At the r2SCAN+rVV10 level, SrAg₃Sb₂ in C2/m shows a d_NN(Ag–Sb) of 2.75 Å and a d_NN(Sr–Sb) of 3.38 Å.

According to r²SCAN, Ti₆In₂C in Fm-3m has a Ti 3d orbital occupancy per atom of 2.9, an occupied Ti 3d band center relative to the Fermi level of -1.59 eV, an In 5s orbital occupancy per atom of 1.2, an occupied In 5s band center relative to the Fermi level of -6.41 eV, an In 5p orbital occupancy per atom of 2.8 and an occupied In 5p band center relative to the Fermi level of -2.40 eV.